LDA on r²SCAN geometries predicts that slip on (010) with slip vector [001] in titanium(IV) oxide (space group P42/mnm) (interlayer distance across the slip plane: 0.90 Å) (remark: not checked against measurements; the crystal is soft or unstable, so it depends on the cell's height) has an unstable SFE with both in-plane and out-of-plane relaxation of 1527 mJ/m². DFT (r2SCAN) gives the γ-line for a rigid shift of 1/2[1-10] on the (110) plane of cadmium(II) selenide (space group F-43m) (remark: not checked against measurements) a γus (normal relaxation only) of 608 mJ/m², a u_max/u_slip on the γ-line, with relaxation only perpendicular to the slip plane of 0.5 and a theoretical shear strength from the maximum slope of the γ-surface slip path, with relaxation only perpendicular to the slip plane of 4.83 GPa.